Relaxed structures from a DFT study of an extra F atom in amorphous W64B20N16

They can include metastable forms, forms that only their symmetry keeps from distorting, and reference structures, such as a clean host or a free molecule. Many lattices were held, and may come from another functional. Learned potentials proposed many of the starting structures, and made any amorphous part.

A cell of the glass with one added F atom (22 B, 1 F, 18 N and 70 W atoms), relaxed in r2SCAN:
111
Lattice="11.411 -0.1026 -0.0282 -0.1037 10.9608 -0.0162 -0.029 -0.0163 11.1106" pbc="T T T"
W 4.35 5.947 -0.018
W 1.257 1.167 0.147
B 6.592 10.621 0.189
W 10.479 2.856 0.492
N 2.555 5.05 0.636
W 5.211 9.017 0.559
W 8.029 8.701 0.691
W 3.26 3.147 0.786
B 10.407 0.674 0.919
B 1.248 9.703 0.943
W 9.317 5.66 1.131
N 7.447 4.872 1.4
W 10.932 7.805 1.396
B 0.991 3.03 1.503
W 2.784 8.147 1.546
B -0.092 10.536 1.53
W 5.591 4.024 1.726
W 0.659 5.428 1.714
W 6.386 6.591 1.771
W 3.167 0.02 1.903
N 6.696 2.251 1.902
W 8.666 1.833 2.119
W 5.94 0.301 2.178
B 2.022 1.961 2.341
B 10.162 3.855 2.442
W 9.296 10.118 2.465
W 3.203 5.58 2.587
B 8.893 7.419 2.589
B 4.483 9.367 2.681
W 11.32 1.282 3.029
W 0.794 9.653 3.264
W 3.903 2.67 3.362
W 8.055 4.666 3.357
W 6.693 9.008 3.377
B 2.958 9.503 3.623
B 7.697 0.215 3.704
N 6.048 7.053 3.719
W 1.069 3.692 3.775
W 10.546 5.574 3.937
W 6.468 2.305 3.987
W 1.558 7.322 3.998
B 9.334 0.697 4.203
N 3.142 4.377 4.187
W 5.299 5.185 4.27
W 4.241 7.8 4.296
W 10.152 8.166 4.278
W 2.214 0.939 4.405
W 9.553 2.913 4.512
W 4.661 10.903 4.457
W 7.703 6.797 4.949
W 8.422 9.81 5.293
N 0.097 6.974 5.357
W 10.963 10.669 5.462
N 5.958 1.058 5.633
B 11.123 4.12 5.566
N 2.648 7.692 5.735
W 7.084 4.031 5.917
W 2.732 3.555 5.985
N 9.121 7.925 6.017
W 2.571 9.787 5.959
W 7.913 1.258 6.056
W 0.538 2.142 6.232
B 4.804 4.509 6.385
B 3.902 7.749 6.481
N 2.064 5.32 6.594
W 5.53 9.246 6.575
B 2.65 1.248 6.707
N 0.669 9.463 6.702
W 4.938 2.298 6.819
W 10.107 6.201 6.802
W 5.616 6.528 6.921
W 9.556 3.491 7.049
W 1.275 6.996 7.121
N 7.299 10.214 7.175
W 7.96 8.176 7.614
N 8.963 1.746 7.769
B 5.733 4.328 7.829
W 0.62 4.441 7.785
W 7.791 5.481 7.994
W 10.654 8.684 7.986
W 3.809 10.905 8.026
W 0.93 0.081 8.216
W 3.404 5.136 8.206
W 9.088 10.72 8.159
F 2.441 8.296 8.254
W 7.298 2.7 8.554
B 5.473 1.345 8.834
W 2.402 2.419 8.761
W 10.769 1.935 9.004
N 1.568 5.969 8.967
B 5.482 5.638 9.095
W 4.368 7.814 9.135
W 6.309 10.079 9.183
N 0.623 9.366 9.329
N 2.41 0.535 9.533
W 9.74 4.47 9.589
B 8.486 9.138 9.637
W 4.743 3.459 9.746
W 9.498 7.088 9.839
N 4.313 9.698 9.803
W 6.759 7.319 9.904
W 1.107 4.329 10.342
W 1.016 7.68 10.274
B 8.504 2.768 10.51
W 7.094 4.675 10.534
W 10.588 9.814 10.595
W 8.6 0.449 10.704
W 4.144 0.562 10.666
N 2.963 7.479 10.745
B 11.053 5.924 10.886
W 6.393 1.922 11.008

A cell of the glass after its guest was taken out (22 B, 18 N and 70 W atoms), relaxed in r2SCAN:
110
Lattice="11.411 -0.1026 -0.0282 -0.1037 10.9608 -0.0162 -0.029 -0.0163 11.1106" pbc="T T T"
W 4.34 5.948 0.005
B 6.563 10.64 0.134
W 1.263 1.198 0.156
W 10.483 2.872 0.482
W 5.178 9.014 0.532
N 2.557 5.029 0.663
W 7.986 8.757 0.659
W 3.287 3.139 0.792
B 10.43 0.682 0.889
B 1.224 9.647 0.951
W 9.308 5.66 1.143
N 7.427 4.897 1.394
W 10.886 7.801 1.437
B 0.99 3.051 1.521
W 2.777 8.12 1.546
B -0.065 10.559 1.518
W 0.655 5.458 1.723
W 3.139 -0.018 1.85
W 5.588 3.986 1.758
W 6.307 6.565 1.773
N 6.69 2.219 1.917
W 5.984 0.246 2.147
W 8.666 1.831 2.098
B 2.033 1.97 2.338
W 9.306 10.142 2.445
B 10.156 3.833 2.452
W 3.178 5.614 2.616
B 8.835 7.476 2.585
B 4.496 9.335 2.662
W 11.307 1.307 3.002
W 8.042 4.635 3.349
W 6.745 8.978 3.328
W 0.808 9.661 3.252
W 3.892 2.698 3.381
B 2.967 9.44 3.597
B 7.723 0.203 3.693
N 6.024 7.081 3.736
W 1.064 3.716 3.794
W 10.559 5.577 3.937
W 6.473 2.241 4.005
W 1.656 7.384 4.115
B 9.352 0.704 4.197
N 3.125 4.393 4.207
W 4.66 0.013 4.319
W 5.313 5.22 4.288
W 10.216 8.159 4.264
W 2.179 0.969 4.387
W 9.563 2.916 4.532
W 4.325 7.914 4.478
W 7.752 6.793 4.887
W 8.467 9.793 5.272
N 0.129 6.991 5.37
W 10.963 10.685 5.465
B 11.132 4.142 5.588
N 5.934 0.92 5.653
W 7.064 4.015 5.911
N 2.735 7.76 5.872
W 2.355 9.822 5.897
W 2.739 3.551 6.004
N 9.133 7.925 5.986
W 7.919 1.247 6.058
W 0.535 2.15 6.246
W 5.635 9.621 6.325
B 4.816 4.519 6.396
N 2.092 5.328 6.631
B 2.654 1.169 6.721
N 0.603 9.412 6.743
W 4.972 2.263 6.818
W 10.134 6.235 6.796
B 3.866 8.184 6.838
W 5.603 6.562 6.915
W 9.539 3.508 7.04
W 1.394 7.05 7.244
N 7.4 10.216 7.181
W 7.917 8.16 7.561
N 8.971 1.761 7.776
B 5.734 4.332 7.835
W 0.618 4.441 7.787
W 3.908 10.545 7.874
W 7.772 5.487 7.973
W 10.636 8.662 8.027
W 0.955 0.068 8.242
W 3.397 5.109 8.24
W 9.115 10.751 8.179
W 7.296 2.695 8.561
W 2.439 2.376 8.728
B 5.369 1.342 8.833
W 10.811 1.937 8.981
N 1.556 5.897 8.998
W 4.19 7.777 9.032
B 5.455 5.679 9.091
W 6.382 10.002 9.194
N 0.675 9.348 9.323
N 2.354 0.55 9.608
W 9.719 4.429 9.579
B 8.548 9.094 9.602
W 4.747 3.451 9.744
W 9.478 7.035 9.838
N 4.296 9.641 9.768
W 6.717 7.364 9.9
W 1.052 7.609 10.173
W 1.128 4.267 10.362
W 7.071 4.698 10.524
W 4.108 0.537 10.58
B 8.459 2.775 10.559
W 10.615 9.778 10.602
W 8.602 0.434 10.703
N 2.942 7.417 10.717
B 11.045 5.874 10.872
W 6.373 1.933 11.008

A cell of the glass with one added F atom (22 B, 1 F, 18 N and 70 W atoms), relaxed in r2SCAN:
111
Lattice="11.411 -0.1026 -0.0282 -0.1037 10.9608 -0.0162 -0.029 -0.0163 11.1106" pbc="T T T"
B 6.402 10.843 0.03
W 1.291 1.181 0.131
W 5.088 9.075 0.436
W 10.513 2.871 0.453
N 2.56 5.029 0.604
W 7.713 9.067 0.581
B 10.422 0.697 0.827
W 3.313 3.11 0.76
B 1.29 9.759 0.955
W 9.458 5.631 1.202
W 11.121 7.764 1.319
N 7.44 5.076 1.443
B 1.014 3.015 1.507
B -0.076 10.569 1.487
W 6.034 6.625 1.643
W 2.789 8.141 1.556
W 5.601 4.038 1.734
W 0.713 5.41 1.686
F 8.109 7.344 1.792
W 3.17 0.024 1.898
N 6.714 2.273 1.917
W 5.939 0.304 2.126
W 8.671 1.873 2.089
B 2.051 1.962 2.326
W 9.333 10.229 2.424
B 10.168 3.803 2.452
W 3.258 5.558 2.551
B 4.461 9.367 2.652
W 11.332 1.341 2.968
W 0.815 9.694 3.234
W 3.906 2.656 3.385
W 7.978 4.625 3.359
W 6.583 9.104 3.442
B 2.966 9.486 3.63
B 7.708 0.27 3.671
N 6.189 7.069 3.674
W 1.056 3.696 3.786
W 10.596 5.595 3.903
W 1.583 7.314 3.934
W 6.465 2.304 3.967
W 10.23 8.193 4.141
B 9.349 0.708 4.21
N 3.172 4.391 4.161
W 5.331 5.207 4.233
W 4.3 7.786 4.317
W 2.187 0.922 4.391
W 9.571 2.906 4.518
W 4.644 10.895 4.48
W 7.696 6.807 5.117
W 8.419 9.775 5.2
N 0.088 7.02 5.304
B 8.98 4.952 5.439
W 10.998 10.614 5.474
N 5.976 1.035 5.617
B 11.124 4.142 5.586
N 2.651 7.613 5.645
W 7.025 3.97 5.949
N 9.218 7.976 5.949
W 7.924 1.245 6.045
W 2.688 3.555 5.956
W 2.588 9.685 5.979
W 0.482 2.115 6.213
B 4.776 4.519 6.342
W 5.628 9.135 6.467
N 2.028 5.317 6.569
B 3.78 7.689 6.619
B 2.575 1.254 6.689
N 0.698 9.393 6.742
W 4.89 2.281 6.758
W 10.16 6.263 6.841
W 5.637 6.519 6.839
W 9.559 3.461 7.097
N 7.332 10.279 7.131
W 1.394 7.085 7.163
W 8.028 8.225 7.578
N 8.876 1.741 7.835
B 5.695 4.374 7.793
W 0.589 4.481 7.756
W 3.901 -0.009 8.003
W 7.807 5.525 7.979
W 10.705 8.65 8.031
W 3.399 5.166 8.117
W 9.153 10.728 8.148
W 0.938 0.076 8.216
W 7.275 2.823 8.579
W 2.397 2.433 8.701
B 5.484 1.421 8.801
N 1.572 5.946 8.936
W 4.176 7.916 8.877
W 10.804 1.927 8.992
B 5.444 5.731 9.019
W 6.295 10.073 9.034
N 0.706 9.4 9.35
N 2.438 0.567 9.49
W 9.742 4.513 9.602
B 8.469 9.193 9.617
W 4.738 3.528 9.684
N 4.282 9.745 9.685
W 6.673 7.427 9.783
W 9.435 7.121 9.932
W 1.109 7.643 10.112
W 1.128 4.308 10.311
W 4.195 0.644 10.593
B 8.467 2.877 10.572
W 7.126 4.905 10.572
W 10.588 9.771 10.58
W 8.567 0.487 10.655
N 2.998 7.516 10.678
B 11.093 5.922 10.833
W 6.368 2.092 11.03
W 4.258 5.94 10.99

A cell of the glass after its guest was taken out (22 B, 18 N and 70 W atoms), relaxed in r2SCAN:
110
Lattice="11.411 -0.1026 -0.0282 -0.1037 10.9608 -0.0162 -0.029 -0.0163 11.1106" pbc="T T T"
B 6.426 10.852 0.018
W 1.292 1.183 0.148
W 5.084 9.111 0.424
W 10.52 2.869 0.461
N 2.551 5.009 0.611
W 7.764 9.047 0.621
B 10.417 0.699 0.841
W 3.352 3.105 0.776
B 1.269 9.73 0.958
W 9.431 5.585 1.174
W 11.009 7.739 1.34
B 1.021 3.02 1.519
N 7.43 5.296 1.488
B -0.087 10.557 1.493
W 5.924 6.777 1.597
W 2.794 8.137 1.556
W 5.647 4.064 1.74
W 0.716 5.427 1.694
W 3.182 0.02 1.883
N 6.729 2.273 1.93
W 5.979 0.291 2.119
W 8.681 1.878 2.108
B 2.053 1.956 2.335
W 9.313 10.204 2.419
B 10.166 3.801 2.462
W 3.27 5.563 2.537
B 4.496 9.352 2.634
W 11.341 1.319 2.988
W 0.816 9.676 3.23
W 3.923 2.664 3.37
W 7.977 4.652 3.364
W 6.672 9.036 3.385
N 6.227 7.033 3.649
B 2.986 9.484 3.615
B 7.723 0.264 3.688
W 1.051 3.684 3.792
W 10.597 5.589 3.894
W 1.577 7.313 3.927
W 6.476 2.302 3.977
W 10.189 8.172 4.121
B 9.37 0.689 4.218
N 3.179 4.386 4.151
W 5.328 5.207 4.237
W 4.329 7.778 4.297
W 2.223 0.903 4.387
W 4.665 10.887 4.442
W 9.568 2.9 4.516
W 7.713 6.786 5.107
W 8.425 9.769 5.222
N 0.073 7.028 5.291
B 8.996 4.935 5.435
W 11.013 10.596 5.481
N 5.982 1.026 5.613
B 11.116 4.142 5.588
N 2.659 7.603 5.623
W 2.678 3.555 5.948
W 7.029 3.973 5.954
N 9.22 7.963 5.957
W 2.607 9.673 5.978
W 7.931 1.236 6.051
W 0.47 2.105 6.214
B 4.775 4.514 6.338
W 5.614 9.148 6.474
N 2.023 5.316 6.562
B 3.784 7.68 6.599
B 2.563 1.258 6.696
W 4.889 2.267 6.744
N 0.714 9.373 6.746
W 10.161 6.248 6.836
W 5.638 6.523 6.835
W 9.556 3.456 7.105
N 7.328 10.253 7.128
W 1.401 7.092 7.154
W 8.028 8.205 7.585
B 5.691 4.382 7.791
W 0.587 4.481 7.756
N 8.862 1.739 7.855
W 3.902 -0.008 8.009
W 7.796 5.529 8.009
W 10.697 8.641 8.031
W 3.391 5.169 8.11
W 9.145 10.72 8.136
W 0.942 0.07 8.221
W 7.269 2.848 8.594
W 2.394 2.434 8.704
B 5.502 1.416 8.8
N 1.565 5.953 8.928
W 4.156 7.91 8.853
W 10.794 1.922 8.998
B 5.44 5.745 9.022
W 6.305 10.043 9.048
N 0.685 9.4 9.353
N 2.434 0.568 9.497
W 9.739 4.522 9.604
B 8.471 9.191 9.614
W 4.725 3.531 9.665
N 4.286 9.742 9.669
W 6.666 7.441 9.827
W 9.411 7.124 9.962
W 1.086 7.644 10.127
W 1.12 4.306 10.308
W 4.192 0.656 10.598
B 8.474 2.893 10.571
W 7.104 4.935 10.596
W 10.572 9.8 10.582
W 8.565 0.523 10.652
N 2.975 7.514 10.664
B 11.096 5.927 10.832
W 6.348 2.135 11.043
W 4.224 5.933 10.967

A cell of the glass with one added F atom (22 B, 1 F, 18 N and 70 W atoms), relaxed in r2SCAN:
111
Lattice="11.411 -0.1026 -0.0282 -0.1037 10.9608 -0.0162 -0.029 -0.0163 11.1106" pbc="T T T"
W 1.241 1.173 0.135
B 6.552 10.634 0.191
W 10.482 2.874 0.463
N 2.561 5.144 0.535
W 5.138 9.004 0.636
W 3.237 3.144 0.723
W 7.964 8.724 0.676
B 10.402 0.704 0.892
W 9.359 5.624 1.141
B 1.228 9.785 1.053
N 7.467 4.875 1.371
N 4.372 7.122 1.402
W 10.885 7.862 1.443
B 1.004 3.093 1.455
B 11.303 10.503 1.544
W 5.618 4.018 1.638
W 0.707 5.518 1.714
W 6.456 6.637 1.743
W 2.689 8.279 1.783
W 3.142 0.089 1.904
N 6.707 2.26 1.875
W 8.668 1.863 2.096
W 5.922 0.336 2.178
B 2.004 2.021 2.336
B 10.192 3.83 2.437
W 9.252 10.199 2.423
W 3.298 5.601 2.485
B 8.876 7.283 2.64
B 4.459 9.477 2.775
W 11.291 1.355 3.036
W 3.913 2.711 3.309
W 8.06 4.694 3.33
W 0.759 9.735 3.327
W 6.671 9.048 3.368
B 7.686 0.253 3.711
W 1.113 3.734 3.742
N 5.966 7.126 3.689
B 2.941 9.632 3.718
W 10.566 5.594 3.926
W 6.488 2.327 3.97
W 1.522 7.324 3.96
N 3.184 4.432 4.114
B 9.332 0.701 4.211
W 5.314 5.229 4.21
W 10.155 8.185 4.247
W 2.21 0.957 4.385
W 4.749 0.012 4.524
W 9.576 2.924 4.511
W 4.29 7.965 4.503
W 7.692 6.808 4.864
N 0.033 7.036 5.348
W 8.401 9.799 5.262
W 10.95 10.695 5.486
N 5.993 1.079 5.624
B 11.136 4.127 5.552
N 2.62 7.663 5.686
W 2.745 3.554 5.92
W 7.114 4.043 5.877
W 7.931 1.254 6.036
N 9.066 7.902 5.97
W 2.471 9.753 6.005
W 0.546 2.142 6.217
B 4.847 4.477 6.293
N 2.072 5.287 6.516
B 2.654 1.246 6.706
B 3.688 7.553 6.746
W 5.476 9.193 6.666
N 0.61 9.412 6.728
W 4.915 2.277 6.799
W 10.097 6.199 6.809
W 5.63 6.497 6.836
W 9.551 3.473 7.017
W 1.327 7.013 7.074
N 7.259 10.183 7.135
W 7.96 8.168 7.619
W 0.632 4.429 7.73
N 8.962 1.736 7.756
B 5.746 4.305 7.752
W 7.784 5.482 7.972
W 10.61 8.68 7.97
W 3.769 10.857 8.021
W 3.451 5.149 8.1
W 0.92 0.04 8.235
W 9.02 10.718 8.169
W 7.315 2.735 8.535
W 2.375 2.405 8.745
B 5.45 1.334 8.822
N 1.662 5.833 8.903
W 4.243 7.921 8.923
W 10.761 1.935 8.976
B 5.498 5.625 8.984
W 6.276 10.013 9.227
N 0.63 9.316 9.344
N 2.388 0.532 9.539
W 9.775 4.461 9.521
B 8.48 9.113 9.639
W 4.752 3.417 9.659
W 0.65 7.35 9.689
W 6.608 7.344 9.849
N 4.239 9.674 9.845
W 9.371 7.041 9.894
W 1.128 4.29 10.33
B 8.505 2.779 10.49
W 7.13 4.709 10.498
W 4.126 0.57 10.645
F 2.518 7.76 10.568
W 10.61 9.776 10.626
W 8.596 0.421 10.683
B 11.007 5.823 10.912
W 6.41 1.922 10.973
W 4.451 5.714 11.021

A cell of the glass with one added F atom (22 B, 1 F, 18 N and 70 W atoms), relaxed in r2SCAN:
111
Lattice="11.411 -0.1026 -0.0282 -0.1037 10.9608 -0.0162 -0.029 -0.0163 11.1106" pbc="T T T"
W 1.282 1.157 0.049
W 4.422 5.921 0.043
W 10.553 2.863 0.446
B 6.697 10.547 0.391
W 5.083 8.961 0.54
N 2.621 5.019 0.658
W 8.067 8.673 0.653
B 10.441 0.645 0.825
W 3.315 3.098 0.795
B 1.185 9.519 0.872
W 9.387 5.562 1.217
N 7.488 4.8 1.448
B 1.057 3.077 1.478
W 10.881 7.755 1.538
B -0.006 10.56 1.468
W 0.728 5.5 1.733
W 2.706 8.074 1.678
W 5.609 3.943 1.778
W 6.347 6.466 1.778
N 6.69 2.222 1.905
W 2.937 -0.001 1.957
W 8.698 1.835 2.01
W 5.537 0.481 2.088
B 2.079 2.057 2.381
W 9.315 10.179 2.405
B 10.291 3.717 2.505
W 3.22 5.553 2.614
B 8.829 7.352 2.665
B 4.349 9.391 2.68
W 0.009 1.427 2.819
W 6.601 8.973 3.006
B 7.464 0.027 3.287
W 0.688 9.675 3.341
W 8.112 4.598 3.39
W 3.927 2.596 3.457
N 5.915 7.097 3.671
B 2.876 9.513 3.723
W 1.163 3.677 3.81
W 6.594 2.212 3.992
W 10.563 5.521 3.994
B 8.706 0.771 4.148
W 1.504 7.348 4.125
N 3.192 4.371 4.218
W 5.28 5.151 4.281
W 10.142 8.2 4.314
W 4.222 7.871 4.449
W 2.155 0.914 4.468
W 9.695 2.703 4.543
W 4.734 10.816 4.546
W 7.606 6.794 4.788
W 8.023 9.758 5.149
W 10.574 0.007 5.178
N 0 6.969 5.443
B 11.268 3.968 5.55
N 6.044 1.016 5.615
N 2.636 7.666 5.809
N 8.91 7.964 5.828
W 7.145 4.056 5.904
W 2.827 3.584 6.036
W 2.399 9.747 6.07
W 7.924 1.315 6.246
W 0.648 2.108 6.34
B 4.866 4.469 6.397
N 2.079 5.324 6.628
B 2.864 1.279 6.667
W 5.482 9.212 6.721
B 3.745 7.576 6.809
W 5.075 2.272 6.858
W 10.09 6.289 6.902
W 5.667 6.499 6.881
W 9.611 3.544 7.009
N 0.829 9.115 7.145
N 11.081 0.483 7.241
N 7.31 10.265 7.155
W 1.34 7.04 7.286
W 8.024 8.176 7.564
B 5.767 4.37 7.843
W 0.648 4.461 7.793
N 8.995 1.816 7.933
W 7.805 5.506 8.023
W 9.207 10.662 8.008
W 3.925 10.864 8.005
W 3.444 5.25 8.216
W 10.669 8.477 8.244
W 0.992 10.752 8.436
W 7.341 2.801 8.601
W 2.498 2.41 8.721
B 5.527 1.372 8.888
W 10.915 1.861 8.93
W 4.364 7.887 9.045
B 5.5 5.688 9.101
N 1.629 5.982 9.054
W 6.431 10.018 9.221
F 2.073 9.064 9.323
N 2.528 0.578 9.545
W 9.788 4.377 9.574
B 8.618 9.098 9.573
W 4.81 3.485 9.768
N 4.446 9.775 9.811
W 6.725 7.36 9.909
W 9.463 6.973 9.969
W 1.207 4.3 10.325
W 1.05 7.61 10.499
W 8.672 0.362 10.601
W 4.197 0.619 10.645
B 8.49 2.791 10.642
W 7.123 4.724 10.582
W 10.698 9.694 10.553
B 11.059 5.794 10.905
N 3.223 7.563 10.889
W 6.499 1.833 11.033

A cell of the glass after its guest was taken out (22 B, 18 N and 70 W atoms), relaxed in r2SCAN:
110
Lattice="11.411 -0.1026 -0.0282 -0.1037 10.9608 -0.0162 -0.029 -0.0163 11.1106" pbc="T T T"
W 4.386 5.951 0.034
W 1.266 1.125 0.064
W 10.551 2.821 0.45
B 6.741 10.515 0.43
W 5.119 8.954 0.501
W 8.104 8.626 0.637
N 2.608 5.011 0.662
W 3.31 3.08 0.816
B 1.215 9.535 0.827
B 10.454 0.62 0.852
W 9.417 5.555 1.188
N 7.494 4.808 1.418
B 1.06 3.05 1.474
W 10.898 7.754 1.55
B 0.001 10.525 1.494
W 2.689 8.072 1.656
W 5.608 3.941 1.765
W 0.704 5.46 1.758
W 6.338 6.461 1.759
N 6.686 2.224 1.895
W 2.908 -0.014 1.959
W 8.693 1.821 2.016
W 5.519 0.49 2.057
B 2.074 2.049 2.408
W 9.312 10.19 2.404
B 10.272 3.682 2.498
W 3.213 5.548 2.608
B 4.338 9.38 2.633
B 8.846 7.257 2.667
W 0.011 1.43 2.86
W 6.593 8.978 2.958
B 7.441 0.029 3.284
W 8.103 4.605 3.372
W 0.699 9.686 3.38
W 3.928 2.599 3.46
N 5.911 7.1 3.645
B 2.899 9.527 3.74
W 1.15 3.678 3.815
W 6.593 2.215 3.988
W 10.541 5.522 3.963
B 8.682 0.783 4.145
W 1.503 7.33 4.133
N 3.182 4.377 4.23
W 5.264 5.145 4.282
W 10.131 8.213 4.291
W 4.236 7.87 4.441
W 2.212 0.888 4.505
W 4.795 10.796 4.487
W 9.663 2.731 4.551
W 7.586 6.797 4.771
W 8.002 9.766 5.127
W 10.55 0.02 5.175
N -0.079 6.984 5.374
N 6.015 1.038 5.631
B 11.239 4.024 5.559
N 2.625 7.628 5.791
N 8.879 7.981 5.793
W 7.121 4.07 5.909
W 2.821 3.588 6.041
W 2.473 9.726 6.1
W 7.91 1.314 6.25
W 0.617 2.158 6.315
B 4.863 4.493 6.416
B 2.805 1.277 6.723
N 2.109 5.342 6.688
B 3.799 7.652 6.715
W 5.484 9.256 6.722
W 5.044 2.284 6.87
W 10.183 6.285 6.929
W 5.666 6.525 6.912
W 9.594 3.553 7.021
N 11.074 0.494 7.197
N 0.897 9.119 7.157
N 7.308 10.262 7.151
W 1.525 7.103 7.481
W 8.062 8.181 7.55
W 0.649 4.475 7.799
N 8.986 1.812 7.923
B 5.772 4.388 7.87
W 7.832 5.526 8.007
W 9.217 10.66 7.995
W 3.907 10.866 8.058
W 3.456 5.121 8.25
W 10.75 8.46 8.237
W 0.939 10.784 8.443
W 7.346 2.818 8.607
W 2.481 2.384 8.749
B 5.532 1.364 8.898
W 10.902 1.852 8.922
W 4.178 7.905 8.975
B 5.465 5.741 9.112
N 1.653 5.876 9.113
W 6.406 10.037 9.248
N 2.496 0.525 9.579
W 9.82 4.394 9.574
B 8.644 9.108 9.565
W 4.838 3.471 9.805
N 4.365 9.755 9.823
W 9.472 6.968 9.946
W 6.71 7.41 9.897
W 1.198 4.253 10.364
W 1.068 7.633 10.386
W 10.745 9.69 10.544
W 8.704 0.354 10.603
B 8.513 2.807 10.622
W 7.101 4.757 10.551
W 4.201 0.648 10.656
N 3.14 7.567 10.848
B 11.114 5.87 10.905
W 6.541 1.81 11.024

A cell of the glass after its guest was taken out (22 B, 18 N and 70 W atoms), relaxed in r2SCAN:
110
Lattice="11.411 -0.1026 -0.0282 -0.1037 10.9608 -0.0162 -0.029 -0.0163 11.1106" pbc="T T T"
W 1.257 1.143 0.108
B 6.804 10.548 0.44
W 10.495 2.817 0.484
N 2.573 5.042 0.647
W 8.12 8.623 0.64
W 5.215 9.06 0.582
W 3.268 3.134 0.817
B 1.229 9.558 0.839
B 10.429 0.611 0.873
W 9.392 5.587 1.185
N 7.451 4.899 1.421
B 1.005 3.03 1.506
W 10.936 7.747 1.485
B -0.019 10.511 1.476
W 2.789 8.118 1.588
W 5.586 3.986 1.737
W 0.674 5.411 1.743
W 6.218 6.506 1.749
W 3.038 -0.015 1.946
N 6.702 2.302 1.911
W 8.654 1.772 2.046
W 5.654 0.496 2.151
B 2.015 1.991 2.393
W 9.339 10.103 2.402
B 10.229 3.745 2.493
W 3.202 5.581 2.607
B 8.889 7.433 2.625
B 4.432 9.403 2.713
W 11.293 1.286 2.948
W 6.686 8.998 3.075
W 0.765 9.638 3.292
B 7.591 0.096 3.422
W 3.895 2.622 3.418
W 8.085 4.646 3.37
N 5.95 7.113 3.68
B 2.93 9.494 3.712
W 1.106 3.671 3.819
W 6.505 2.282 4.011
W 10.578 5.542 3.958
B 9.052 0.729 4.131
W 1.589 7.321 4.093
N 3.143 4.392 4.21
W 5.267 5.153 4.277
W 10.215 8.173 4.321
W 2.183 0.877 4.471
W 4.281 7.891 4.476
W 4.682 10.879 4.529
W 9.6 2.851 4.565
W 7.626 6.795 4.816
W 8.213 9.745 5.155
W 10.678 10.803 5.225
N 0.057 6.973 5.408
N 6.005 1.051 5.627
B 11.161 4.088 5.598
N 2.652 7.664 5.805
W 7.127 4.05 5.921
N 9.006 7.899 5.868
W 2.825 3.567 6.011
W 2.437 9.743 6.112
W 7.92 1.262 6.16
W 0.579 2.187 6.279
B 4.861 4.488 6.402
N 2.087 5.311 6.642
B 2.833 1.291 6.697
W 5.494 9.259 6.711
W 10.155 6.187 6.849
B 3.786 7.593 6.777
W 5.04 2.285 6.88
W 5.677 6.518 6.893
W 9.559 3.479 7.069
N 0.812 9.156 7.072
N 7.304 10.203 7.117
N 11.086 0.517 7.241
W 1.427 7.072 7.355
W 8.034 8.162 7.545
W 0.642 4.447 7.781
N 8.916 1.746 7.886
B 5.755 4.378 7.865
W 7.817 5.49 8.023
W 9.2 10.635 8.002
W 3.871 10.853 8.044
W 3.44 5.146 8.21
W 10.713 8.451 8.196
W 0.916 10.747 8.475
W 7.3 2.759 8.598
W 2.453 2.38 8.763
B 5.5 1.339 8.909
W 10.875 1.819 8.948
N 1.614 5.887 9.037
W 4.193 7.93 9.007
B 5.471 5.731 9.086
W 6.383 10.056 9.288
N 2.485 0.519 9.58
W 9.794 4.386 9.588
B 8.614 9.103 9.559
W 4.791 3.469 9.796
W 9.463 6.973 9.93
W 6.694 7.41 9.911
N 4.346 9.739 9.87
W 1.036 7.633 10.312
W 1.152 4.271 10.354
W 10.735 9.711 10.52
W 8.705 0.381 10.589
B 8.491 2.786 10.591
W 7.099 4.755 10.55
W 4.165 0.615 10.68
N 3.006 7.498 10.759
B 11.097 5.877 10.897
W 6.498 1.829 11.033
W 4.314 5.95 11.086
